We ran SevenNet-0 (machine-learned potential) on CaF2-type PtGa2 (uniaxial strain ∥ [001]: +1%) and found that its lowest optical phonon at the zone centre (negative if imaginary) is 131.9 cm⁻¹. We ran DFT-PBEsol on L12 AlCu3 (space group Pm-3m, no. 221) and found that its lowest optical phonon at the zone centre (negative if imaginary) is 166.1 cm⁻¹. We ran hybrid DFT (HSE06) on gahnite (ZnAl2O4) (uniaxial strain ∥ [110]: -2.25%) and found that its lowest optical phonon at the zone centre (negative if imaginary) is 193.0 cm⁻¹. When TiMo7 (space group P4/mmm, no. 123) (-3% equibiaxial strain in (001)) is calculated with PET-OMat-S (machine-learned potential), the lowest optical phonon at the zone centre (negative if imaginary) is 154.2 cm⁻¹. We ran EAM (force field) on TiNiCuAl (space group F-43m) (+0.5% biaxial strain in the (001) plane) and found that its lowest optical phonon at the zone centre (negative if imaginary) is 161.5 cm⁻¹. We ran PET-OMAD-S (machine-learned potential) on PbCdSn2Se4 (space group P2/m, no. 10) (+1.6% equibiaxial strain in (001)) and found that its lowest optical phonon at the zone centre (negative if imaginary) is 33.73 cm⁻¹. When CuZnHgBS4 (space group I-4) is calculated with DFT-PBEsol, the lowest optical phonon at the zone centre (negative if imaginary) is 52.78 cm⁻¹. When Ca6S5Se (space group C2/m, no. 12) is calculated with DFT (r2SCAN), the lowest optical phonon at the zone centre (negative if imaginary) is 129.4 cm⁻¹, the mean electronic relative permittivity is 4.672 and the long-wavelength refractive index (mean over directions) is 2.162.